Computed values

DFT (PBEsol) predicts that RbReCl6 [R-3] (remark: without LO-TO splitting) has an ω$_{max}$(Γ) of 374 cm⁻¹.
DFT (PBEsol) predicts that La$_{2}$Sc$_{3}$P$_{4}$As [Imm2] (+2.4% equibiaxial strain in (010), other strain components zero) (remark: without LO-TO splitting) has an ω$_{max}$(Γ) of 314 cm⁻¹.